r2SCAN meta-GGA gives KCd4P3 (potassium cadmium phosphide) (P4/mmm, #123) a ρ_calc of 4.84 g/cm³, a ΔE vs. competing phases of 50 meV per atom and a cohesive energy of 2.17 eV atom⁻¹.